Computed values

| Compound | Symmetry | Case | Functional | Remark | Result |
|---|---|---|---|---|---|
| cubic SnCu₂Y | Fm3̄m, No. 225 | - | r2SCAN | - | electron-phonon coupling constant λ 0.358; electrons' mean free path at 300 K 10.07 nm |
| trigonal TlKS | P3m1, No. 156 | - | N12-SX | - | computed band gap 2.32 eV |
| Al2PSb | P3m1 | +1% biaxial strain in the (0001) plane | r2SCAN | without LO-TO splitting | highest zone-center phonon 414 cm-1 |
| rhombohedral Al₃InPSb₃ | R3m, No. 160 | [112̄0] axis strained uniaxially by -1% | PET-OMAD-S+D3(BJ) (machine-learned potential) | without LO-TO splitting | highest zone-center phonon 426 cm-1 |
| orthorhombic ordered Mg₀.₇₅Hg₀.₂₅O | Pmm2, No. 25 | - | r2SCAN | - | computed band gap 0.00 eV |
| cubic Ni₇Li | Fm3̄m, No. 225 | using the PtNi₇ cell parameters | PBEsol+DMFT | - | largest lasting moment of a d shell in the paramagnet 0.355 μB; largest instantaneous moment of a d shell 1.036 μB; mass enhancement of the quasiparticles 2.512 |
| Ge7Si | Cm | +2.25% shear strain between [100] and [010] | HISS+SOC | - | computed smallest direct gap 1.116 eV; energy relative to the unstrained cell 1.876 meV/atom; shear stress 1.210 GPa |
| HgS | C2 | - | rVV10 | - | highest zone-centre vibration of the computed cell 323.6 cm⁻¹ |
| rhombohedral CoBa₂Si | R3m, No. 160 | - | r2SCAN | - | density of states within about 0.2 eV of the Fermi level 1.120 states/eV per atom; mean Fermi velocity 2.205 10⁵ m/s |
| SnF4 | I41md | - | HSE06 | - | computed smallest direct gap 5.403 eV |
| Ga5PAs4 | I-4m2 | - | r²SCAN+D4+SOC | - | volume 21.9 Å³/atom |
| hexagonal Nb₂Ca₄O₉ | P6₃/m, No. 176 | - | HSE06 | - | computed band gap 5.61 eV |